Computed values

crystal  symmetry  method  result
PuO(AsO4)  C2/c  r2SCAN  elastic stiffness C44 18.9 GPa; elastic stiffness C55 69.4 GPa; elastic stiffness C66 11.2 GPa; elastic stiffness C15 29.1 GPa; elastic stiffness C25 3.5 GPa; elastic stiffness C35 -35.5 GPa
Ga₂TeS₂  #109  r²SCAN+rVV10  hole effective mass in the ab plane 2.2 m_0; hole mass parallel to the c-axis 2.7 m_0
ScRhZn₄  #216  r2SCAN  modulus of rigidity 85.1 GPa; modulus of elasticity 211 GPa; Poisson's ratio 0.24; D_calc 7.90 g/cm³; bulk modulus under hydrostatic loading 133 GPa; universal elastic anisotropy index 0.00
CaMnCuGe₂  #119  r2SCAN  electric field gradient (EFG) Vzz at germanium nuclei -8.17 ×10²¹ V/m²; ηQ(Ge) 0.83; Ge quadrupolar coupling magnitude 38.7 MHz; frequency of the uppermost Ge NQR line 6.07 MHz
Sc₁₂Ni₆Ga  #204  r2SCAN  4p orbital population per Ga atom (occupied states) 3.1; occupied Ga 4p band center relative to the Fermi level -1.71 eV
SrNiRu2O8  C2/m  r²SCAN+U  mean Bader charge on strontium atoms 1.71 e; mean Bader charge on nickel atoms 1.42 e; mean Bader charge on ruthenium atoms 2.12 e; mean Bader charge on oxygen atoms -0.92 e
SrCa₇Mn₇TiO₂₃  #1  r²SCAN+U  N_4d(EF) of Sr in states/(eV·Sr atom) 0.005; N_3d(EF) of Ca in states/(eV·Ca atom) 0.004; N_3d(EF) of Mn in states/(eV·Mn atom) 0.25; N_3d(EF) of Ti in states/(eV·Ti atom) 0.015; N_2p(EF) of O in states/(eV·O atom) 0.046
Rb2TlNpO6  I4/mmm  r2SCAN  6d orbital population per Np atom (occupied states) 1.8; Np 6d-band center vs. VBM (occupied states) -3.13 eV; 5f orbital population per Np atom (occupied states) 3.6; Np 5f-band center vs. VBM (occupied states) -2.09 eV; 2p orbital population per O atom (occupied states) 4.7; O 2p-band center vs. VBM (occupied states) -1.93 eV
Cs₄CaCd₃Cl₁₂  #229  r²SCAN+rVV10  shortest Cd–Cl bond length 2.58 angstrom; shortest Ca–Cl bond length 2.67 angstrom; shortest Cs–Cl bond length 3.71 angstrom
Y₂Ir₃Pd₂B₄  #69  r2SCAN  elastic stiffness C44 85.3 GPa; elastic stiffness C55 60.9 GPa; elastic stiffness C66 79.4 GPa
HfFeAl  #38  r2SCAN  5d orbital population per Hf atom (occupied states) 3.1; occupied Hf 5d band center relative to the Fermi level -2.09 eV; 3d orbital population per Fe atom (occupied states) 6.8; occupied Fe 3d band center relative to the Fermi level -2.42 eV; 3p orbital population per Al atom (occupied states) 2.5; occupied Al 3p band center relative to the Fermi level -3.31 eV
Ba10N5ClF4  R-3m  r2SCAN  E_above_hull 1 meV atom⁻¹; cohesive energy Ec 4.35 eV per atom; D_calc 5.41 g/cm³